Calculated properties

With PBEsol ΔSCF on r2SCAN+rVV10 geometries, we obtain for a C atom (in C2F4; bonded to 2 F and C, and to O of the surface) of reacted C2F4 (turned into C2HF4O (with OH from the slab, on Si)) on α-cristobalite SiO2(101) with 4.9 single silanols per nm² (coverage 0.61 per nm²) (remark: not checked against measurements; other products may be lower) a C 1s XPS chemical shift referenced to the C atom bonded to C and 2 F in the free C$_{2}$F$_{4}$ molecule of 0.55 eV.